a ZrTa2(100) slab [I4/mmm] (5.0 Å thin film) was studied in WC, where its work function equals 3.04 eV. a ZrTiSi4(110) slab [F222] (8.6 Å thin film) was studied in DFT-PBE, where its density of states within about 0.2 eV of the Fermi level equals 0.643 states/eV per atom. a CoN(110) slab [F-43m] (9.0 Å thin film) was studied in DFT-PBE, where its work function equals 5.04 eV. a MoGe(001) slab [P213] (10.0 Å thin film) was studied in MACE-MPA-0 (machine-learned potential), where its surface energy equals 1.65 J/m².